Task: estimate the LDA on r2SCAN+rVV10 geometries result for a freestanding anatase-phase (I41/amd) TiO₂ nanosheet with (112) faces and 6 cation layers (biaxial strain ε = +2%, bare surfaces) (remark: not checked against measurements; these methods wrongly put other TiO2 phases below rutile).
Answer: energy relative to the bulk rutile (P42/mnm) phase without strain 322.6 meV per cation and energy of the equally strained crystal that it was cut from relative to the bulk rutile (P42/mnm) phase without strain -0.3 meV per cation